DFT results

The reaction Si-O + H2O → Si-OH + H-O of one molecule with one Si-O bond in amorphous La2Si2O7 (at one 1.61 Å bond picked for a low transition state, with the attacked Si bonded to 4 O, and the leaving O to 1 Si and 2 La at angles of 115° and 144° to the bond) was studied in transition-state theory on r²SCAN+rVV10 (remark: not checked against measurements; a learned potential made the glass; other bonds change too; the search is unsure in glasses with a metal; the highest of 2 saddles; includes the molecule's move from another atom, where it may react more easily; the attacked bond doesn't fully break; no tunnelling or back reaction), where its log10 of the rate constant in s⁻¹ (once the molecule is beside the bond, 400 °C) equals 9.6 and its log10 of the rate constant in s⁻¹ (once the molecule is beside the bond, 900 °C) equals 11.2. Within r²SCAN + Landauer transport, the asymmetric 52.2° grain boundary (3 -4 0)/(2 -11 10) (Σ75) in L12 Al3Sc (remark: this method missed its lab check on pure metals' clean boundaries) is found to have a specific resistance of 1.95 fΩ m², a mean electron reflection probability (incident from the (3 -4 0) grain) of 52.9 %, a mean electron reflection probability (incident from the (2 -11 10) grain) of 52.7 % and a Landauer conductance per area of 0.2704 ×10¹⁵ S/m². MoO2Cl2 adsorbed on a full inhibitor layer of aniline (bound by aniline → C6H6N* + H*; 4.5 per nm²) on bare TiSi2 (C54) (001) (1.57 nm² supercell) was studied in r²SCAN+rVV10 (remark: not checked against measurements; it binds more strongly between the inhibitors; the slab has a lower form), where its molecular adsorption energy (negative if bound) equals -0.37 eV. Within PBEsol + Landauer transport, a symmetric [1-10] tilt grain boundary on the (112) plane of C11b MoSi2 containing Zn in place of Si (GB solute coverage = 1.22 atoms nm⁻²) (remark: the same calculation in r2SCAN missed its lab check on pure metals' clean boundaries; may not be converged; sensitive to the cell, as the crystal has few channels) is found to have a specific resistance added to the clean boundary's of 8.2 fΩ m², a specific resistance of 21.9 fΩ m², a mean electron reflection probability of 76.0 % and a Landauer conductance per area of 0.03467 ×10¹⁵ S/m².